| Crystal | Space group | Case | Functional | Result | measured |
|---|---|---|---|---|---|
| CsKSb3 | Fmmm | - | PET-MAD-S 1.6 (machine-learned potential) | lowest q = 0 optical phonon frequency ν_opt (minus sign if imaginary) 34.83 cm-1 | - |
| BaPtBiO6 | P312 | - | SevenNet-0 (machine-learned potential) | lowest q = 0 optical phonon frequency ν_opt (minus sign if imaginary) 83.23 cm-1 | - |
| borazine (BNH2) | - | at a pressure of 1.5 GPa | r2SCAN+D3(BJ) | lowest q = 0 optical phonon frequency ν_opt (minus sign if imaginary) 63.97 cm-1 | - |
| VRh7 | P-6m2 | - | DFT-PBEsol | lowest q = 0 optical phonon frequency ν_opt (minus sign if imaginary) 104.8 cm-1 | - |
| Na2PdS2 | Cmc21 | - | DFT-PBEsol | lowest q = 0 optical phonon frequency ν_opt (minus sign if imaginary) 32.51 cm-1 | - |
| Zr4TaC4 | I4/m | - | PET-OMAD-S (machine-learned potential) | lowest q = 0 optical phonon frequency ν_opt (minus sign if imaginary) 123.8 cm-1 | - |
| Hf2Mg2C | R-3m | - | DFT (r2SCAN) | lowest q = 0 optical phonon frequency ν_opt (minus sign if imaginary) 34.60 cm-1 | - |
| SnSbAs2 | R3m | - | DFT (LDA) | lowest q = 0 optical phonon frequency ν_opt (minus sign if imaginary) 48.54 cm-1 | - |
| TaTi3C2Al2 | Pmm2 | - | PET-OMat-S (machine-learned potential) | lowest q = 0 optical phonon frequency ν_opt (minus sign if imaginary) 74.96 cm-1 | - |
| Zn4S2SeTe | Pm | - | PET-OMAD-S (machine-learned potential) | lowest q = 0 optical phonon frequency ν_opt (minus sign if imaginary) 45.68 cm-1 | - |
| HfRuI6 | P-31m | - | DFT (LDA) | lowest q = 0 optical phonon frequency ν_opt (minus sign if imaginary) -50.78 cm-1 | - |
| Zr2CoAs2 | P63/mmc | - | DFT-PBEsol | lowest q = 0 optical phonon frequency ν_opt (minus sign if imaginary) -143.4 cm-1 | - |
| MgTaRuIr | F-43m | - | MACE-MPA-0 (machine-learned potential) | lowest q = 0 optical phonon frequency ν_opt (minus sign if imaginary) 144.5 cm-1 | - |
| zinc-blende GaN | F-43m | -2.4% uniaxial strain along [110] | DFT-PBEsol | lowest q = 0 optical phonon frequency ν_opt (minus sign if imaginary) 538.5 cm-1; average ε∞ 5.918; n_avg (long-wavelength limit, mean over directions) 2.433 | unstrained GaN (zinc blende, F-43m): electronic permittivity 5.35 (single crystal, 300 K); unstrained GaN (zincblende, F-43m): refractive index 2.3 (at 1550 nm) |
| LaZn4Ga2 | Cmmm | - | PET-OMat-S (machine-learned potential) | lowest q = 0 optical phonon frequency ν_opt (minus sign if imaginary) 37.47 cm-1 | - |
| MnGa2Al6 | P-62m | - | hybrid DFT (HSE06) | lowest q = 0 optical phonon frequency ν_opt (minus sign if imaginary) 84.80 cm-1 | - |
| CsMg3CdBi3 | Pmm2 | - | DFT-PBEsol | lowest q = 0 optical phonon frequency ν_opt (minus sign if imaginary) 29.97 cm-1 | - |
| C2H2BClF3N | P-1 | - | rVV10 | lowest q = 0 optical phonon frequency ν_opt (minus sign if imaginary) 37.60 cm-1 | - |
| RuMo2SiN2 | P4mm | - | PET-OMat-S (machine-learned potential) | lowest q = 0 optical phonon frequency ν_opt (minus sign if imaginary) 64.58 cm-1 | - |
| SrZnC2O6 | R-3 | - | DFT-PBEsol | lowest q = 0 optical phonon frequency ν_opt (minus sign if imaginary) 82.17 cm-1; average ε∞ 3.055; n_avg (long-wavelength limit, mean over directions) 1.748; birefringence (ne − no) -0.216 | - |
| Y2Pt3PdCd2 | P3m1 | - | DFT-PBEsol | lowest q = 0 optical phonon frequency ν_opt (minus sign if imaginary) 52.28 cm-1 | - |
| Cd2Cu4S5Se | P3m1 | - | PET-OMat-S (machine-learned potential) | lowest q = 0 optical phonon frequency ν_opt (minus sign if imaginary) 24.40 cm-1 | - |
| LuBiO4 | I41/amd | - | DFT-PBEsol | lowest q = 0 optical phonon frequency ν_opt (minus sign if imaginary) -52.04 cm-1 | - |
| ZrCoNi | Cmcm | - | EAM (force field) | lowest q = 0 optical phonon frequency ν_opt (minus sign if imaginary) 95.83 cm-1 | - |